- HfHgCu4 (space group F-43m): hybrid DFT (HSE06) softest optical mode frequency at q = 0 (negative if unstable) 100.2 cm⁻¹
- LaAuGaAl2 (space group Imm2, no. 44): MACE-MPA-0 (machine-learned potential) softest optical mode frequency at q = 0 (negative if unstable) 57.77 cm⁻¹